Co<sub>3</sub>Ga<sub>4</sub> (C2/m); r²SCAN; density of states at the Fermi level: 0.24 per eV per atom
Ba<sub>4</sub>RhAg (C2/c); r²SCAN+rVV10; density of states at the Fermi level: 0.39 per eV per atom
K<sub>3</sub>SrAm<sub>2</sub>O<sub>6</sub> (C2/m); r²SCAN; density of states at the Fermi level: 0.083 per eV per atom
LaPd<sub>2</sub>Al (Pnma); r²SCAN; density of states at the Fermi level: 0.47 per eV per atom
LaMgIn<sub>2</sub>Al (I-4m2); r²SCAN; density of states at the Fermi level: 0.54 per eV per atom
Sc<sub>13</sub>Ni<sub>6</sub>In (R-3m); r²SCAN; density of states at the Fermi level: 0.93 per eV per atom
TiMoBi (Cmcm); r²SCAN+rVV10; density of states at the Fermi level: 0.94 per eV per atom
Nb<sub>4</sub>C<sub>3</sub>P (P6<sub>3</sub>/mmc); r²SCAN; density of states at the Fermi level: 0.24 per eV per atom
BaCrRuP2 (I-4m2); r²SCAN; density of states at the Fermi level: 0.37 per eV per atom
ZrTiNi (Pnma); r²SCAN; density of states at the Fermi level: 0.82 per eV per atom
CaIrSn (P-62m); r²SCAN; density of states at the Fermi level: 0.48 per eV per atom
Ta<sub>6</sub>AlSi (Pm-3); r²SCAN; density of states at the Fermi level: 1.28 per eV per atom
Ca3Mg3In2 (P-62m); r²SCAN; density of states at the Fermi level: 0.50 per eV per atom
Mg<sub>2</sub>PtCu (Pmmm); r²SCAN; density of states at the Fermi level: 0.28 per eV per atom
Sr<sub>6</sub>MgAg<sub>5</sub> (Immm); r²SCAN; density of states at the Fermi level: 0.91 per eV per atom
NiRhGe<sub>2</sub> (Pmc2<sub>1</sub>); r²SCAN; density of states at the Fermi level: 0.36 per eV per atom